Computed values

* Tl2AgRhCl6 [Fm-3m]: GGA-PBEsol calculated smallest direct gap 0.478 eV